Calculated properties

Crystal & Space group & Case & Theory & Computed bandgap energy [eV] \\
\hline
VNb & Cmmm & - & r2SCAN+D3(BJ)-ATM & 0.00 \\
InSn2 & C2/m & - & DFT-r2SCAN & 0.00 \\
rhombohedral HgCdTe2 & R3m & - & DFT-HSE06 & 0.55 \\
tetragonal InRh2Gd & I4/mmm & - & DFT-HSE06 & 0.00 \\
RbYIn2F6 & R3 & at 1.5 GPa & DFT-HSE06 & 4.26 \\
trigonal ThCu2Sb2 & P-3m1 & cell parameters taken from Na2ThSb2 & DFT-HSE06 & 0.65 \\
monoclinic SrN3I & P2_1/m & - & DD-r2SCANH & 5.25 \\
Ca3VO4 & P2/c & - & HISS & 4.28 \\